{"formula": "the gas-phase dissociative ionization e⁻ + RuBr2(CO)2 → RuBr2(CO)⁺ + CO + 2 e⁻", "xc": "B2GP-PLYP-D3(BJ)//ωB97X-D3(BJ)", "remark": "not checked against measurements; a ground state's spin is unsure", "thermochemical reaction threshold ΔE(0 K) [eV]": 10.84}